Calculated properties

compound, space group, system, method, remark, ΔE_sub [eV]
CuAlSSe, "Cc, no. 9", "As-on-S substitution, on 1 of 10 sublattice sites", PET-OMat-S (machine-learned potential), -, 1.7
CsKNa2Te2, "C2/m, no. 12", "Pb-on-Na substitution, on 1 of 8 sublattice sites", N12, -, 1.9
Cu2ZnGeTe4, I-4, "Nb substituting for Cu (site 2 of 2), 1 in 8", SCAN+rVV10, doubtful: it includes the strain energy of another functional's geometry, 1.5
VAl12, "Im-3, no. 204", "Ga-on-Al substitution, on 1 of 24 sublattice sites", PBEsol, -, 0.0
K2LiGaAs2, "Cmce, no. 64", "Zn-on-Ga substitution, on 1 of 4 sublattice sites", PBEsol, -, 0.7
WRu12, "Im-3, no. 204", "Au-on-Ru substitution, on 1 of 24 sublattice sites", MACE-MPA-0 (machine-learned potential), -, 0.7
MoGa3, "P42/mnm, no. 136", "Al-on-Ga substitution (3-fold site), on 1 of 24 sublattice sites", r2SCAN+D3(BJ)-ATM, -, 0.1
Ca2Cu3InGa4, P-4m2, "Ge substituting for In, 1 in 4", optPBE-vdW, doubtful: it includes the strain energy of another functional's geometry, -0.2
Ca3Sb2S4Te2, R-3m, "P substituting for S (next to 3 Ca and 3 Sb), 1 in 16", rVV10, -, 2.2
ScHf2Pt9, P4/mmm, "Zr substituting for Hf, 1 in 8", PET-OMAD-S (machine-learned potential), -, 0.2
hexagonal delafossite ScCuO2, -, "Ir-on-Cu substitution, on 1 of 8 sublattice sites", r²SCAN, -, 2.7
TiPd, "P4/mmm, no. 123", "In-on-Pd substitution, on 1 of 16 sublattice sites", HSE06, doubtful: it includes the strain energy of another functional's geometry, 0.9
NbMo3Se6Te2, P1, "P substituting for Se (site 1 of 6), 1 in 12", r2SCAN+D3(BJ)-ATM, doubtful: it includes the strain energy of another functional's geometry, 1.2
MgCu2GeTe4, "I-42m, no. 121", "Cd-on-Cu substitution, on 1 of 8 sublattice sites", LDA, doubtful: it includes the strain energy of another functional's geometry, -0.3
Ru2FeAl, "R-3m, no. 166", "Mn-on-Ru substitution, on 1 of 16 sublattice sites", PET-OMat-S (machine-learned potential), -, 0.5
Cu2GeS3, "Imm2, no. 44", "N-on-S substitution (next to 3 Cu and 1 Ge), on 1 of 15 sublattice sites", SevenNet-0 (machine-learned potential), -, 1.6
V4AuCuC2, "P-6m2, no. 187", "Zn-on-Cu substitution, on 1 of 4 sublattice sites", r2SCAN+rVV10, -, -0.6
AgZnGa, "I4mm, no. 107", "Cd-on-Zn substitution, on 1 of 9 sublattice sites", HSE06, -, 0.2
ZnSnSb2, I-42d, "Nb substituting for Sn, 1 in 8", HSE06, doubtful: it includes the strain energy of another functional's geometry, 1.8
Ni2In3, P-3m1, "Na substituting for In (11-fold site), 1 in 27", SevenNet-l3i5 (machine-learned potential), -, 0.6
ScPd5As, P4/mmm, "Si substituting for As, 1 in 4", HSE06, -, -0.8
monoclinic ZnP2, -, "Ag-on-Zn substitution (site 2 of 2), on 1 of 16 sublattice sites", r2SCAN+D3(BJ)+SOC, doubtful, 1.4
CoNi2Sb, "P4/mmm, no. 123", "Pb-on-Sb substitution, on 1 of 8 sublattice sites", r²SCAN, -, 1.3
PdCu2In, "P4/mmm, no. 123", "Fe-on-Cu substitution, on 1 of 16 sublattice sites", SevenNet-0 (machine-learned potential), -, 0.6
ordered Sn0.5Ge0.5, "P-4m2, no. 115", "Mn-on-Sn substitution (site 1 of 2), on 1 of 16 sublattice sites", PBEsol, -, 1.6
Sc2S3, Fddd, "Bi substituting for S (site 1 of 2), 1 in 24", MACE-MPA-0 (machine-learned potential), -, 3.4
Ba5Sn2Bi, "Fmmm, no. 69", "Pb-on-Bi substitution, on 1 of 4 sublattice sites", HSE06, doubtful: it includes the strain energy of another functional's geometry, 1.0
Cr3Si-type V3Ni, -, "Ti-on-vanadium substitution, on 1 of 24 sublattice sites", HSE06, -, -0.1
SrMo6Se8, R-3, "Cl substituting for Se (3-fold site), 1 in 16", PBEsol, -, -0.7
La3BiO6, "R-3, no. 148", "Sr-on-La substitution, on 1 of 12 sublattice sites", PET-OMat-S (machine-learned potential), -, 2.5
zircon-type LuVO4, -, "Fe-on-vanadium substitution, on 1 of 6 sublattice sites", PBEsol, doubtful: two programs disagree under PBEsol, 5.7
Ni6GeTe2, I4mm, "Se substituting for Te (8-fold site), 1 in 8", r²SCAN, -, -0.1